Q: What does r2SCAN with spin–orbit coupling give for conduction electrons in Ca5P8 in C2/m?
A: The thermoelectric power at 600 K and a carrier density of 1e+18 cm⁻³ is -632 μV/K, the thermoelectric power at 600 K and a carrier density of 1e+19 cm⁻³ is -434 μV/K, the thermoelectric power at 600 K and a carrier density of 1e+20 cm⁻³ is -241 μV/K and the thermoelectric power at 600 K and a carrier density of 1e+21 cm⁻³ is -74 μV/K.

Q: What does r2SCAN with spin–orbit coupling give for conduction electrons in indium triphosphide (InP3) in R-3m (remark: The undoped crystal's own electrons and holes change the coefficient by 10 μV/K or more up to 10²⁰ per cm³ at 300 K, up to 10²⁰ at 600 K and up to 10²⁰ at 900 K, and the second set's often at heavier doping and lower temperature too. Those values, of which some even have their sign reversed, hang on the overlap, and on giving electrons and holes the same relaxation time. r2SCAN can close a real gap. HSE06 gives these bands no gap)?
A: The thermoelectric power at 600 K and a carrier density of 1e+18 cm⁻³ is 23 μV/K, the thermoelectric power at 600 K and a carrier density of 1e+19 cm⁻³ is 22 μV/K, the thermoelectric power at 600 K and a carrier density of 1e+20 cm⁻³ is 18 μV/K and the thermoelectric power at 600 K and a carrier density of 1e+21 cm⁻³ is -21 μV/K.

Q: What does r2SCAN with spin–orbit coupling give for conduction electrons in spinel zinc indate in Fd-3m?
A: The thermoelectric power at 600 K and a carrier density of 1e+18 cm⁻³ is -388 μV/K, the thermoelectric power at 600 K and a carrier density of 1e+19 cm⁻³ is -200 μV/K and the thermoelectric power at 600 K and a carrier density of 1e+20 cm⁻³ is -64 μV/K.

Task: estimate the HSE06 with spin–orbit coupling result for p-type conduction in Zn2TeSe in P3m1.
Answer: thermoelectric power at 600 K and a carrier density of 1e+18 cm⁻³ 491 μV/K, thermoelectric power at 600 K and a carrier density of 1e+19 cm⁻³ 297 μV/K, thermoelectric power at 600 K and a carrier density of 1e+20 cm⁻³ 133 μV/K and thermoelectric power at 600 K and a carrier density of 1e+21 cm⁻³ 47 μV/K